Formula  Case  Theory  Average anion off-centring along the polar direction, relative to the fluorite sites [Å]
polar orthorhombic (Pca21) Hf0.25Zr0.75O2 with Sr on 3.12% of the cation sites and compensating vacancies on 1.56% of the O sites  stress-free, one quasi-random Zr24Hf7SrO63 cell  r2SCAN+rVV10  0.282